Computed values

* substitutional N on an O site with added H near the amorphous HfO2/amorphous InGa3Zn2O8 interface, d_int = 0.6 Å (in a-InGa3Zn2O8, from interface #1): r2SCAN (remark: one site in one model; one charge is only metastable; the glass itself may hold the carrier; the passivant doesn't stay bonded at the defect; includes a wider rearrangement of the stack; the same calculation in HSE06 missed its lab check) transition level above valence band of amorphous InGa3Zn2O8 (+4/+3) 1.74 eV, transition level above valence band of amorphous InGa3Zn2O8 (+2/+1) 1.86 eV